{"compound": "CdGeN2", "system": "thin (11-20)-oriented layer, ~8 Å thick, indexed on the ordered crystal's axes, outermost Cd replaced by Hg", "method": "HSEsol", "CBM depth below vacuum [eV]": 5.10}
{"compound": "NiFe", "space_group": "P4/nmm", "system": "(110) surface, film thickness 5.3 Å", "method": "DFT-PBE", "remark": "doubtful", "spin polarization near the Fermi level [%]": -65.94}